Computed values

Compound, System, Functional, Remark, Arrhenius activation energy of the reaction from the adsorbed state (250 °C) [eV], Log10 of the rate constant of the reaction from the adsorbed state in s⁻¹ (250 °C), Log10 of the reverse rate constant in s⁻¹ (250 °C), "Log10 of the forward rate per site in s⁻¹, ignoring the reverse reaction (250 °C)"
amorphous SiO₂ surface with an OH density of 4.1 nm⁻², "reaction O-H* + Mo(PhEt)2 → O-Mo(PhEt)(PhEt·H)* (Mo(PhEt)2 = bis(ethylbenzene)molybdenum) at a full inhibitor layer of (dimethylamino)trimethylsilane (bound by SiMe3(NMe2) + H* → SiC3H9* + C2H7N; 2.8 per nm²), at a gas pressure of 10 Pa, in a 1.45 nm² simulation cell", transition-state theory on optB88-vdW//r²SCAN+rVV10, not checked against measurements; a spectator ligand has slipped on or left its metal; an unconfirmed saddle; one patch of a glass that a learned potential made; the slab has a lower form; with estimated vibrations, 3.52, -21.2, 9.8, -27.2